When Li10N3Br [P-6m2, no. 187] is calculated with DFT (r2SCAN), the cell volume per atom is 12.9 Å³ per atom. We ran DFT (PBE) on Eu2Nb5O9 [P4/mmm, no. 123] and found that its bulk modulus is 181 GPa. We ran r2SCAN+rVV10 on LiSnSe2 [P-3m1, no. 164] and found that its heat of formation is -0.76 eV per atom. When Na2Be2Si3O9 [Pnma, no. 62] is calculated with DD-r2SCANH, the excess of the smallest direct bandgap over the fundamental bandgap at the DD-r2SCANH level is 0.00 eV. We ran DFT (r2SCAN) on Na2IrTl [Fm-3m, no. 225] and found that its heat of formation is 0.44 eV per atom. When Lu3CuSiS7 [P6_3, no. 173] is calculated with r2SCANh, the heat of formation is -1.60 eV per atom. We ran the RPA on the volume (on PBEsol's orbitals) on ZnBe2N2 [I-4m2, no. 119] and found that its V_0 (RPA) is 9.29 Å³ per atom. When SrPdTeO6 [P312, no. 149] is calculated with r2SCAN+rVV10, the heat of formation is -1.57 eV per atom. When CsAlTi2O6 [P-1, no. 2] is calculated with r2SCAN+rVV10, the heat of formation is -3.21 eV per atom. When TlVI3 [P6_3/mmc, no. 194] is calculated with r2SCAN+rVV10, the magnetization M is 0.00 Bohr magnetons per atom. When rock-salt CaO [Fm-3m] is calculated with DFT (r2SCAN), the mass density is 3.38 g/cm3, the E_hull (compound itself excluded from the hull) is -965 meV per atom and the cohesive energy (E_coh) is 5.68 eV per atom. Measurements on it find a density of 3.35 g/cm³ (theoretical (fully dense)) and a cohesive energy of 1062.5 kJ/mol (298 K, enthalpy of atomisation at 298.15 K). We ran r2SCAN+rVV10 on CsCoO2 [I-42d, no. 122] and found that its magnetization M is 0.00 Bohr magnetons per atom.